Computed values

| formula | system | functional | remark | net areal density of Ni atoms added per cycle at 400 °C [atoms/nm²] |
|---|---|---|---|---|
| Ni grown on Ni(111) by thermal ALD with NiCp(NO) as the precursor and HCOOH as the co-reactant | doses: 10 Pa for 2 s then 100 Pa for 10 s, with 5 s purges | a mean-field microkinetic model on optB88-vdW//rev-vdW-DF2 (worse than guessing on published processes) | this model missed its lab check; the model has no sink for the precursor's carbon, so any that stays limits growth; self-limited growth | 3.8 |